DFT results

When rhombohedral La2Pt6PdB (space group No. 166) is calculated with r²SCAN, the near-Fermi-level density of states (DOS, window half-width ≈ 0.4 eV) is 0.519 states/eV per atom. We ran vdW-DF2 on W_Al[0] in hexagonal Nb2WAlC2 (space group No. 186) (supercell of 48 atoms) and found that its near-Fermi-level density of states (DOS, window half-width ≈ 0.4 eV) is 0.419 states/eV per atom. When Co substituting for Ni (site 2 of 6) in Ni6Au2Cu2In5 (space group P3m1) (1 in 18) is calculated with r²SCAN, the near-Fermi-level density of states (DOS, window half-width ≈ 0.4 eV) is 0.545 states/eV per atom, the spin polarization P close to the Fermi level is -4.39 %, the total magnetization of the cell is 1.943 μ_B and the maximum atom-resolved spin moment is 1.838 μ_B. When Ru substituting for Rh in RhAuSn2 (space group P-3m1) (1 in 9) is calculated with HSE, the near-Fermi-level density of states (DOS, window half-width ≈ 0.4 eV) is 0.391 states/eV per atom. We ran HSE on Ru6Cu2IrCo6 (space group Cm) (remark: not the ground state) and found that its near-Fermi-level density of states (DOS, window half-width ≈ 0.4 eV) is 0.509 states/eV per atom, its spin polarization P close to the Fermi level is -12.90 % and its maximum atom-resolved spin moment is 2.179 μ_B. We ran HSE on V_Ni[0] (8-fold site) in orthorhombic TiNi3Si4 (space group No. 26) (supercell of 32 atoms) and found that its near-Fermi-level density of states (DOS, window half-width ≈ 0.4 eV) is 0.303 states/eV per atom. When trigonal Mg3Pd4In2 (space group No. 164) is calculated with HSE, the near-Fermi-level density of states (DOS, window half-width ≈ 0.4 eV) is 0.312 states/eV per atom. When H_i[0] in rhombohedral SrSi2 (space group No. 166) (supercell of 24 atoms) is calculated with r²SCAN, the near-Fermi-level density of states (DOS, window half-width ≈ 0.4 eV) is 0.204 states/eV per atom. When V_N[0] in tetragonal CaLa2SbN (space group No. 123) (supercell of 40 atoms) is calculated with GGA-PBEsol, the near-Fermi-level density of states (DOS, window half-width ≈ 0.4 eV) is 0.745 states/eV per atom. As measured, MnPt3 (Pm-3m) has an ordered moment of 3.6 μB (Cu3Au type, for Mn, 77 K, atomically ordered). When Cu3Au-type MnPt3 is calculated with DFT-LDA, the near-Fermi-level density of states (DOS, window half-width ≈ 0.4 eV) is 0.915 states/eV per atom, the spin polarization P close to the Fermi level is 43.70 % and the maximum atom-resolved spin moment is 3.561 μ_B. When Sn_Al (site 1 of 2) in tetragonal AgAl4 (space group No. 87) (1 out of 32) is calculated with SOGGA11, the near-Fermi-level density of states (DOS, window half-width ≈ 0.4 eV) is 0.387 states/eV per atom. When rhombohedral TaW7 (space group No. 166) is calculated with HSE, the near-Fermi-level density of states (DOS, window half-width ≈ 0.4 eV) is 0.284 states/eV per atom. We ran HSE on Cu substituting for Ni in MgNiSi3 (space group C2/m) (1 in 10) and found that its near-Fermi-level density of states (DOS, window half-width ≈ 0.4 eV) is 0.193 states/eV per atom. When monoclinic CaNiSi2 (space group No. 15) is calculated with r2SCAN+rVV10+SOC, the near-Fermi-level density of states (DOS, window half-width ≈ 0.4 eV) is 0.388 states/eV per atom. When Sn_In in tetragonal Pd5InSe (space group No. 123) (1 out of 4) is calculated with SG4, the near-Fermi-level density of states (DOS, window half-width ≈ 0.4 eV) is 0.472 states/eV per atom. When Co_As in tetragonal Rh2Ni2AsP (space group No. 99) (1 out of 4) is calculated with HSE, the near-Fermi-level density of states (DOS, window half-width ≈ 0.4 eV) is 0.229 states/eV per atom, the spin polarization P close to the Fermi level is -20.85 %, the total magnetization of the cell is 4.31 μ_B and the maximum atom-resolved spin moment is 2.616 μ_B.